Simulation summary

formula; symmetry; case; method; remark; result; measured
Cu3Ni; P63/mmc; -; HISS+SOC; -; theoretical band gap 0.00 eV; Cu0.75Ni0.25 (alloy, Fm-3m): band gap 0 eV (metallic, no gap)
AsSeCl; P3m1, trigonal; biaxially strained by +3% in the (0001) plane; r2SCAN+D3(BJ); -; lowest optical phonon at the zone centre (negative if imaginary) 70.04 cm⁻¹; -
Mg4Zn4S5Se3; R3m; -; PBEsol; -; "hole mass (harmonic mean over directions) 0.430 m_e; shear modulus (Hill average) 21.69 GPa; Young's modulus (Hill average) 58.23 GPa; elastic constant C11 94.04 GPa; elastic constant C12 47.48 GPa"; -
BaPt5; P6/mmm; -; PET-OMat-S (machine-learned potential); -; volume 19.9 Å³/atom; -
tetragonal strontium hafnate; -; biaxially strained by +1% in the (001) plane; r2SCAN; -; strain normal to the (001) plane -0.487 %; -
TaZr3Ti2N6; P-3m1; -; N12; -; density of states within about 0.4 eV of the Fermi level 0.390 states/eV per atom; -
Ca2CoO3; P-3m1; -; r2SCAN; doubtful: the run may have ended in a false, metastable or unconverged electronic or spin state; formation energy -2.40 eV/atom; -
CsKCa2Sb2; P4mm, tetragonal; -; PBEsol; -; "mean electronic relative permittivity 6.388; long-wavelength refractive index (mean over directions) 2.527"; -
CaBr3; P-1; -; PBEsol; without LO-TO splitting; highest zone-center phonon frequency 235 cm-1; -
Ca2Al2Se5; P-3m1, trigonal; biaxially strained by +1.5% in the (0001) plane; rVV10; without LO-TO splitting; highest zone-center phonon frequency 437 cm-1; -
Mg2SnSiN4; I-42m, tetragonal; under 8 GPa pressure; PBEsol; without LO-TO splitting; highest zone-center phonon frequency 821 cm-1; -
Cs2AuBr; Cmcm, orthorhombic; -; r2SCAN; -; mean electron effective mass 0.74 m_e; -
Sn5GeSi3C3; Cm, monoclinic; biaxially strained by +2% in the (010) plane; CHGNet 0.3.0 (machine-learned potential); -; lowest optical phonon at the zone centre (negative if imaginary) -64.39 cm⁻¹; -
Li2BeSnS4; I-4; on the lattice of Li2BeSnSe4; r2SCAN; without LO-TO splitting; highest zone-center phonon frequency 420 cm-1; -
Sr2Cu2HfSe5; C2/m, monoclinic; -; r2SCAN; -; volume 23.4 Å³/atom; -
copper magnesium tin sulfide; I-42m, tetragonal; -; r2SCAN; -; volume 20.6 Å³/atom; -
InAl4As2Sb3; Cm; -; HSE06; without LO-TO splitting; highest zone-center phonon frequency 347 cm-1; -
LuGe2NbO8; I-4, tetragonal; -; r2SCAN; doubtful; mean electron effective mass 2.75 m_e; -
HfPtS4; P-3m1, trigonal; biaxially strained by +1% in the (0001) plane; r2SCAN+D3(BJ); -; lowest optical phonon at the zone centre (negative if imaginary) 27.27 cm⁻¹; -
Os4Si3Ge; R3, rhombohedral; lattice parameters set to V4Si3Ge values; PET-OMAD-S (machine-learned potential); -; lowest optical phonon at the zone centre (negative if imaginary) 89.82 cm⁻¹; -
CaZnSn; P4/nmm, tetragonal; -; PBEsol; -; formation energy -0.51 eV/atom; -
CaNiZnAl2; I4mm, tetragonal; lattice parameters set to SrNiZnAl2 values; r2SCAN; -; lowest optical phonon at the zone centre (negative if imaginary) 116.0 cm⁻¹; -
NiAl5; C2/m, monoclinic; -; optB86b-vdW; -; volume 14.8 Å³/atom; -
PbRuF6; R-3, rhombohedral; lattice parameters set to PbMnF6 values; PBEsol; -; "density of states within about 0.2 eV of the Fermi level 0.848 states/eV per atom; spin polarisation near the Fermi level -100 %; largest spin moment on one atom 1.243 μB"; -